| compound | symmetry | system | theory | remark | CBM effective mass [m_e] | lab value |
|---|---|---|---|---|---|---|
| triclinic SnIn₂S₅ | P1, No. 1 | - | HSE | - | 0.31 | - |
| XeC2O4F2 | C2/m | - | LDA | - | 1.67 | - |
| C4H6 | C2/m | -2.25% biaxial strain in the (001) plane | LDA | - | 0.88 | - |
| orthorhombic RbCNS | Pbcm, No. 57 | keeping the KCNS lattice | GGA-PBEsol | doubtful | 1.14 | - |
| trigonal Sc₂CF₂ | P3̄m1, No. 164 | - | r2SCAN+rVV10 | - | 0.62 | - |
| monoclinic Sn₂ZrHfO₈ | Pm, No. 6 | - | GGA-PBEsol | - | 0.48 | - |
| triclinic C₁₄H₁₂Cl₆Si₂ | P1̄, No. 2 | P = 1.5 GPa | GLLB-SC | - | 2.74 | - |
| orthorhombic ZnNa₂Br₄ | Cmmm, No. 65 | - | GGA-PBEsol | - | 0.37 | - |
| rhombohedral GeSn₃S₇Se | R3m, No. 160 | - | r²SCAN | - | 0.45 | - |
| brannerite-type V₂ZnO₆ | - | - | HSE | - | 1.57 | - |
| monoclinic Sn₃O₄ | P2₁/c, No. 14 | uniaxial strain ∥ [001]: +0.75% | rev-vdW-DF2 | - | 0.59 | - |
| trigonal Mn₃HgSe₃Te | P3m1, No. 156 | - | TASK | not the ground state | 0.12 | - |
| monoclinic ordered Mo₀.₇₅W₀.₂₅S₃ | Cm, No. 8 | - | r²SCAN | - | 1.01 | - |
| monoclinic Be₃Cd₅S₇Te | Cm, No. 8 | uniaxial strain ∥ [010]: -3% | r²SCAN | - | 0.22 | - |
| orthorhombic Se | C222₁, No. 20 | uniaxial strain ∥ [010]: -3% | HSE12 | - | 0.75 | - |
| Bi2GeO5 | Cmc21 | -3.6% uniaxial strain along [010] | r²SCAN | - | 0.53 | - |
| rhombohedral TaAg₃SSe₃ | R3m, No. 160 | +1% biaxial strain parallel to (112̄0) | r²SCAN | - | 0.51 | - |
| tetragonal MgCaRb₂Sb₂ | P4̄m2, No. 115 | uniaxial strain ∥ [001]: -0.5% | PBEsol+D3 | - | 0.15 | - |
| hexagonal SnPbSeTe | P6₃mc, No. 186 | - | HSE | - | 0.31 | - |
| orthorhombic GeSe | - | uniaxial strain ∥ [010]: -1.5% | r2SCAN+rVV10 | - | 0.25 | - |
| C4H6N2S2Sn | Pmmn | - | rVV10 | doubtful | 0.73 | - |
| trigonal SiF₂O₃S₂ | P3₁21, No. 152 | - | rev-vdW-DF2 | - | 1.65 | - |
| Na2SeS | P63mc | +1.6% biaxial strain in the (10-10) plane | LDA | - | 0.29 | - |
| cubic Kr | Fm3̄m, No. 225 | P = 6 GPa | rVV10 | - | 0.34 | Kr (solid, Fm-3m) at ambient pressure: electron mass = 0.5 m_e (from Wannier series of methyl iodide impurity, impurity absorption spectra) |